{"formula": "HgCd3Te4", "sg": "P-4m2", "xc": "r²SCAN+rVV10", "bulk/shear modulus ratio": 3.17, "longitudinal wave velocity [km s⁻¹]": 3.11, "transverse elastic wave velocity vt [km s⁻¹]": 1.47, "average sound speed v_avg [km s⁻¹]": 1.65, "T_Debye [K]": 151, "κL,min [W/m·K]": 0.32}
{"formula": "BaCl8Fe2K", "sg": "P-1", "xc": "r²SCAN+U+rVV10", "local magnetic moment on Fe [μ_B]": 3.74}
{"formula": "AgB3Pt6", "sg": "Cm", "xc": "r²SCAN", "color coordinate L*": 79, "colour parameter a*": 1, "b* value": 2, "CIE 1976 a,b chroma": 3}
{"formula": "GeNb6Pt", "sg": "Pm-3", "xc": "r²SCAN", "reflectivity (450 nm) [%]": 62, "reflectivity (550 nm) [%]": 65, "reflectivity (633 nm) [%]": 67, "reflectivity (650 nm) [%]": 67}
{"formula": "ordered TlIn0.5Ga0.5Se2", "sg": "I-4", "xc": "r²SCAN+rVV10", "me* [mₑ]": 0.58}
{"formula": "LaAu6Al", "sg": "P4/mmm", "xc": "r²SCAN", "reflectivity (450 nm) [%]": 54, "reflectivity (550 nm) [%]": 60, "reflectivity (633 nm) [%]": 66, "reflectivity (650 nm) [%]": 67}
{"formula": "GeO12S3Zn", "sg": "R3c", "xc": "r²SCAN", "electron DOS effective mass [mₑ]": 0.48, "effective density of states for electrons at T = 300 K [per cm³]": 8.3e+18, "energy separation between the two lowest conduction bands [eV]": 2.52, "effective mass of holes [mₑ]": 20, "hole DOS effective mass [mₑ]": 26, "300 K effective density of valence-band states NV [per cm³]": 3.4e+21}
{"formula": "Na3Ba2NpSe6", "sg": "C2/m", "xc": "r²SCAN+rVV10", "hole effective mass along a direction 8° from [10−1] [mₑ]": 5.8, "hole effective mass along b [mₑ]": 6.0, "hole effective mass along a direction 3° from [101] [mₑ]": 8.5}
{"formula": "Al3Ba3P5", "sg": "R-3c", "xc": "r²SCAN+rVV10 shifted to the HSE06 gap", "calculated offset of the absorption onset above the band gap [eV]": 0.14, "optical absorption edge at 10 μm⁻¹ (direct transitions only) [eV]": 2.67, "α_dir(589 nm) [per μm]": 0.00, "theoretical maximum power conversion efficiency of a 0.5 μm thick solar cell from direct absorption [%]": 16.2}
{"formula": "bismuth orthotantalate", "sg": "I41/a", "xc": "r²SCAN shifted to the HSE06 gap", "index of refraction at 589 nm for light polarized perpendicular to the c-axis": 2.37, "n (E ∥ c, λ = 589 nm)": 2.28}
{"formula": "BaMoO6Se", "sg": "P21/c", "xc": "r²SCAN", "Mo quadrupolar coupling magnitude [MHz]": 3.63, "maximum molybdenum nuclear quadrupole resonance (NQR) frequency [MHz]": 1.05, "electric field gradient Vzz at Se [×10²¹ V/m²]": -35.4, "asymmetry parameter η of the Se EFG tensor": 0.01}
{"formula": "Br6RbTl5", "sg": "C2/m", "xc": "r²SCAN+rVV10", "elastic constant C11 [GPa]": 30.3, "elastic constant C12 [GPa]": 12.8, "elastic constant C13 [GPa]": 19.5, "elastic constant C22 [GPa]": 30.4, "elastic constant C23 [GPa]": 19.5, "elastic constant C33 [GPa]": 23.7}
{"formula": "AgFO", "sg": "P-1", "xc": "r²SCAN shifted to the HSE06 gap", "refractive index for 589 nm light polarised at an angle of 33° to the a-axis": 1.92, "refractive index at 589 nm in a direction 36° from the b axis": 2.31, "principal index of refraction at λ = 589 nm with vibration direction 24° from c": 3.53}
{"formula": "ZrTi2V", "sg": "P4/mmm", "xc": "r²SCAN", "bulk elastic modulus [GPa]": 106}
{"formula": "Li2ThSnCl8", "sg": "P-1", "xc": "r²SCAN+rVV10", "average Bader charge of Li [e]": 0.90, "average Bader charge of Th [e]": 2.62, "average Bader charge of Sn [e]": 1.38, "average Bader charge of Cl [e]": -0.73}
{"formula": "Rb4Sc3PuTe8", "sg": "R-3m", "xc": "r²SCAN+rVV10", "net spin moment [μ_B/atom]": 0.00}